{"formula": "Al₃P₂As", "sg": "C222", "case": "pressure: 4.5 GPa", "xc": "r2SCAN0", "calculated E_g (direct) [eV]": 2.932}
{"formula": "MgCdSe₂", "sg": "P4̄m2", "xc": "DFT-LDA", "calculated E_g (direct) [eV]": 1.500}
{"formula": "Ba₂Zn₃CdO₆", "sg": "C2", "xc": "GW (G₀W₀@PBEsol)", "calculated E_g (direct) [eV]": 2.345}
{"formula": "MgGa2O4", "sg": "Cmcm", "xc": "AM05", "calculated E_g (direct) [eV]": 3.107}